| compound | case | theory | remark | solute binding energy relative to a substitutional site in bulk Rh, negative if bound [eV] |
|---|---|---|---|---|
| Ag at the Σ7 (321)[-111] symmetric tilt grain boundary in fcc Rh | substituting for Rh 1.4 Å from the boundary plane, one solute atom per 0.81 nm² | DFT-r2SCAN | this method missed its lab check | -0.30 |